First-principles data

Crystal, Space group, Functional, E_form [eV atom⁻¹], experiment
monoclinic Ba2V2Te2O11, No. 11, r2SCAN, -2.34, -
orthorhombic Ca3Al2As4, No. 58, r2SCAN+rVV10, -1.15, -
orthorhombic Y2CdGa3Ge, No. 63, r2SCAN, -0.60, -
chalcopyrite AgAlS2, I-42d, HSE06, -0.91, -
trigonal Ti19C16O4, No. 164, r2SCAN, -1.34, -
gamma-calcium metaphosphate, No. 9, r2SCAN, -2.72, CaP2O6 (amorphous): formation enthalpy -587 kcal/mol (298 K)
BaAuSb, P63/mmc, r2SCAN+rVV10, -1.06, -
orthorhombic IrSi2, No. 64, r2SCAN, -0.52, -
monoclinic BiMg2V3O12, No. 15, r2SCAN+U, -2.27, -
TiSi2N4, P-3m1, r2SCAN, -1.32, -
hexagonal Ta4Hg2GaC2, No. 194, r2SCAN, -0.41, -
trigonal NaNiPtSi3, No. 164, r2SCAN+rVV10, -0.35, -